Ga dangling bond back-bonded to three N atoms near the HfO₂/GaN(0001) interface, 0.7 Å into the GaN from interface 1, the Ga face, (0001), of GaN against HfO2, total charge 0, reaction: Ga• + NH3 → Ga-NH2 + H by r²SCAN (remark: one path at one site in one model; the released atom ends up bonded, not free; the products have a lower arrangement; the end differs between HSE06 and r2SCAN; not checked against measurements) => reverse barrier 0.33 eV
OH-terminated m-HfO₂(-111) (terminal OH: 2.3 nm⁻², bridging OH: 2.3 nm⁻²), N atom (bonded to 2 C and Hf, and to Hf of the surface) of intact adsorbed HfCp(NMe2)3, surface coverage 0.76 nm⁻² by r2SCAN ΔSCF on r2SCAN+rVV10 geometries (remark: not checked against measurements) => core-level N 1s binding-energy shift (relative to N bonded to 2 C and Hf in gaseous HfCp(NMe2)3, a mean over 3 such atoms) 0.67 eV, initial-state part of the N 1s shift (relative to N bonded to 2 C and Hf in gaseous HfCp(NMe2)3, a mean over 3 such atoms) 1.69 eV, final-state (screening) part of the N 1s shift (relative to N bonded to 2 C and Hf in gaseous HfCp(NMe2)3, a mean over 3 such atoms) -1.02 eV
the reaction ZrBr4* + Al* → ZrBr3* + AlBr* on Al-terminated D023-ZrAl3(110) by harmonic transition-state theory on RPBE//rev-vdW-DF2 (remark: the saddle is only one stage's, and another may be higher; the barrier may be too low, as DFT didn't follow the whole path; DFT didn't follow the whole path) => log10 of the forward rate constant in s⁻¹ (200 °C, per site at unit coverages) 3.8, log10 of the forward rate constant in s⁻¹ (300 °C, per site at unit coverages) 5.4, log10 of the forward rate constant in s⁻¹ (400 °C, per site at unit coverages) 6.5, log10 of the backward rate constant in s⁻¹ (300 °C, per site at unit coverages) 8.9
(111) face of bare iridium, ordered monolayer of the thiol C6H5F9S (R-SH → RS* + ½ H2, R = 1H,1H,2H,2H-perfluorohexyl), grafting density 2.24 molecules/nm², 1 per simulation cell by rev-vdW-DF2 => number of gauche bonds in the tails 0 per cell, mean number of bonds to the surface 3 per molecule, mean bond length from the molecule's S to the surface's Ir 2.55 Å
gas-phase reaction Al(CH3)3 + HOSiH2OSiH2OH → Al(OSiH2OSiH2OH)(CH3)2 + CH4, path: direct proton transfer from the second OH; second reactant: a molecular model of a pair of neighbouring silanols; surface modeled: silica by transition-state theory with Eckart tunneling on r2SCAN-D4//ωB97X-D3(BJ) (remark: not checked against measurements; overstated, as the saddle lies below the reactants) => log10 of the rate constant in cm³ molecule⁻¹ s⁻¹ (100 °C, high-pressure limit) -9.8, log10 of the rate constant in cm³ molecule⁻¹ s⁻¹ (200 °C, high-pressure limit) -10.9, log10 of the rate constant in cm³ molecule⁻¹ s⁻¹ (300 °C, high-pressure limit) -11.6, log10 of the rate constant in cm³ molecule⁻¹ s⁻¹ (400 °C, high-pressure limit) -12.2
amorphous Ga2O3, O atom (bonded to 3 Ga; 3.81 Å from the defect) at interstitial H (charge -1; as H on metal; nearest metals Ga at 1.5 Å, Ga at 2.5 Å, Ga at 2.8 Å, Ga at 3.0 Å and Ga at 3.2 Å) by r²SCAN (remark: such values missed their lab check; a learned potential made the glass; usually not the lowest form at this charge; includes a lasting rearrangement of the glass) => quadrupole coupling C_Q of ¹⁷O 4.64 MHz, field-gradient asymmetry η 0.51
N on O's site near the interface of Al2O3 on GaN(0001), 1.1 Å into the amorphous Al2O3 from interface 1, the Ga face, (0001), of GaN against Al2O3, at a site bonded to 2 Al + 1 Ga, Fermi level at the VBM of GaN, against N2 molecules and O2 molecules by HISS (remark: one site in one model; not checked against measurements) => formation energy (charge 0) 4.68 eV, formation energy (charge -1) 6.83 eV
hexagonal carborundum (SiC) (P6₃mc), molybdenum on the silicon sublattice at the Si core of a basal 30° Shockley partial, 4H polytype, Burgers vector 1/3⟨1-100⟩, line along ⟨11-20⟩, glide plane (0001), core structure: glide set, with its core atoms paired along the line, one defect per 12.3 Å of line by r²SCAN (remark: this method missed its lab check in Si) => binding energy to the dislocation (positive if they attract, Fermi level 0.44 eV above the valence band) 0.82 eV, binding energy to the dislocation (positive if they attract, Fermi level 2.44 eV above the valence band) 0.77 eV